{"formula": "CuCdPdLa", "sg": "F-43m", "xc": "SevenNet-0 (machine-learned potential)", "cell volume per atom [Å³ per atom]": 21}